At the HSE06 level, Pu2BiSb in P4/mmm shows a computed band gap of 0.0 eV.
At the PBEsol level, Sc4HfRu in P4/mmm shows a lowest zone-centre optic mode frequency (negative when imaginary) of 58.48 cm^-1.
At the SevenNet-l3i5 (machine-learned potential) level, MgCd4O5 in I-4 shows an E_f of -1.3 eV/atom.
According to PBEsol, neutral silver on the zinc site (Ag_{Zn}) in Ag2ZnCl4 in I-4 (periodic cell with 35 atoms) has a total magnetization of the cell of 0.988 μ_B and a highest spin moment of any atom of 0.150 μ_B.
At the SCAN+rVV10 level, Mn substituting for Hg in zinc-blende HgSe in F-43m (1 in 16) (remark: doubtful: it includes the strain energy of another functional's geometry) shows a substitution energy E_sub of -1.2 eV.
At the PBEsol level, a (110) film of WIr (about 8 Å thick, with Pt for the outermost Ir) shows a DOS within ~0.2 eV of EF of 0.768 states/eV per atom.
At the SCAN+rVV10 level, the (010) surface of Ba2AuCu in Amm2 (t_film = 11.3 Å) (remark: doubtful: it includes the strain energy of another functional's geometry) shows a specific surface energy of 0.7 J m⁻².
At the HSE12 level, a neutral silver vacancy defect (Vac_{Ag}) in RuAg2Zn5 in Fmmm (periodic cell with 32 atoms) shows a DOS within ~0.4 eV of EF of 0.234 states/eV per atom.
According to HSE06, the (010) surface of La2C2O in C2/c (t_film = 8.6 Å) (remark: doubtful: it includes the strain energy of another functional's geometry) has a specific surface energy of 0.7 J m⁻².
According to r2SCAN, the (100) surface of Rh4Ni3Ge in I4/mmm (5.7 Å film) (remark: doubtful) has a WF of 4.9 eV.
At the SG4 level, Co3Si2Ge2 in Cm shows an atomic volume of 13 A^3/atom.
According to r2SCAN, rhodium substituting for tin (Rh_{Sn}) in strontium stannate (SrSnO3) in Imma (12.5% Rh-doped) has a total magnetization of the cell of 1 μ_B and a highest spin moment of any atom of 0.603 μ_B.
According to LDA, the (111) surface of L12 YPd3 in Pm-3m (4.7 Å film) has a DOS within ~0.2 eV of EF of 0.529 states/eV per atom.
At the r2SCAN+SOC level, Ti5In2Sb in I4/mmm shows a DOS within ~0.2 eV of EF of 0.803 states/eV per atom.
At the HSE06+D3 level, ZrS2 in R-3m shows an a-axis lattice constant of 3.663 Å, a lattice constant c of 18.40 Å, a ρ_calc of 3.619 g/cm3, a mean NN distance of 2.556 Å and a mean interlayer distance of 6.132 Å. In the lab, ZrS2 (hexagonal, P-3m1) shows a density of 3.82 g/cm³ (298 K).
At the HSE06 level, the (001) surface of zinc oxide (ZnO) in Pnma (t_film = 13.0 Å) shows a specific surface energy of 0.6 J m⁻².
At the PBEsol level, Ta3TiV4Si4 in I4mm (remark: doubtful) shows an excess enthalpy over a mechanical mixture of P4/nmm TaVSi and P4/nmm TiVSi of -13.28 meV/atom.
According to HSE12, zinc substituting for titanium (Zn_{Ti}) in C15 TiCo2 (substituted fraction x = 1/8) has a DOS within ~0.4 eV of EF of 0.652 states/eV per atom.
At the optB88-vdW level, PdBiTe in P213 shows a DOS within ~0.4 eV of EF of 0.434 states/eV per atom.
At the HSE06 level, the (110) surface of MgCoZn12 in C2/m (t_film = 11.7 Å) shows a DOS within ~0.2 eV of EF of 0.229 states/eV per atom.
According to r2SCAN+D4, neutral interstitial oxygen (O_{i}) in Ga2AlTe3 in C2/m (36-atom simulation cell, with respect to the elemental phases) (remark: doubtful: it includes the strain energy of another functional's geometry) has a formation enthalpy of -3.6 eV.
At the HSE06 level, a neutral fluorine interstitial (F_{i}) in Cs3IrF6 in C2/m (periodic cell with 30 atoms) (remark: doubtful: differences from other cells or methods may come from unequal k-meshes, smearings or other settings) shows a highest spin moment of any atom of 0.641 μ_B.
According to PBEsol, arsenic substituting for palladium (As_{Pd}) in A15 V3Pd in Pm-3n (25% As-doped) has a DOS within ~0.4 eV of EF of 1.037 states/eV per atom.
At the r2SCAN level, a neutral chlorine vacancy defect (Vac_{Cl}) in K5F4Cl in R-3m (periodic cell with 40 atoms) shows a total magnetization of the cell of 1 μ_B and a highest spin moment of any atom of 0.017 μ_B.
At the r2SCANh level, a neutral As vacancy (next to 2 Cd and 2 Zn) in CsCdZn3As3 in Pmm2 (32-atom cell) shows a computed maximum gap around the Fermi energy of 0.512 eV and a computed energy gap between occupied and unoccupied states of 0.000 eV.
According to r2SCAN+SOC, a neutral palladium vacancy defect (Vac_{Pd}) (site 2 of 3) in Pd5Au2Ag in Pbam (periodic cell with 32 atoms) has a DOS within ~0.4 eV of EF of 1.008 states/eV per atom.
At the r2SCAN level, the (110) surface of Y3AuZn2 in P4/mmm (t_film = 5.0 Å) shows a DOS within ~0.2 eV of EF of 1.259 states/eV per atom.
At the v2-sregTM level, Y8CSe3S4 in R-3m shows a DOS within ~0.4 eV of EF of 0.349 states/eV per atom.
According to r2SCAN, Be substituting for Pt in orthorhombic PtSi in Pnma (1 in 16) has a DOS within ~0.4 eV of EF of 0.233 states/eV per atom.
According to PBEsol, Be6NiZn in R-3m has an atomic volume of 9 A^3/atom.
According to PBEsol, the (11-20) surface of SrPdGa2 in R-3m (t_film = 6.5 Å) has a WF of 3.7 eV.
At the HSE06 level, the (110) surface of MgTl2Cl4 in C2/m (t_film = 10.8 Å) shows a computed band gap of 4.6 eV.